formula, symmetry, theory, result
CuCrF8, "Cmcm, orthorhombic", r2SCAN+U+rVV10, energy relative to competing phases 40 meV/atom
Ti3SiO8, "P21/c, monoclinic", r2SCAN+U, energy relative to competing phases 77 meV/atom
Mg2Fe2Se5, "P2/c, monoclinic", r2SCAN+rVV10, energy relative to competing phases 51 meV/atom; DOS at the Fermi level 0.34 per eV per atom
Ag2Zn3SiAs4, Pmma, r2SCAN+rVV10, energy relative to competing phases 52 meV/atom; DOS at the Fermi level 0.12 per eV per atom
AgSbO3, C2/m, r2SCAN, energy relative to competing phases 10 meV/atom
GaTaO4, I41/a, r2SCAN, energy relative to competing phases 30 meV/atom
Ca2Ge2O6(O2), "P-1, triclinic", r2SCAN, energy relative to competing phases 68 meV/atom
CaMg5Bi3, "P2/m, monoclinic", r2SCAN, energy relative to competing phases 35 meV/atom
Rh2Si3Bi, "Pm, monoclinic", r2SCAN, energy relative to competing phases 81 meV/atom; atomisation energy per atom 5.02 eV atom⁻¹
BiIrO3, Fd-3m, r2SCAN+rVV10, energy relative to competing phases 109 meV/atom; DOS at the Fermi level 0.46 per eV per atom
Sr2InAlO5, P21/c, r2SCAN, energy relative to competing phases 13 meV/atom; atomisation energy per atom 5.46 eV atom⁻¹
CoC, "P-3m1, trigonal", r2SCAN+rVV10, energy relative to competing phases 181 meV/atom; atomisation energy per atom 6.17 eV atom⁻¹; DOS at the Fermi level 0.38 per eV per atom
LaSc2NbS6, "P21/c, monoclinic", r2SCAN+rVV10, energy relative to competing phases 71 meV/atom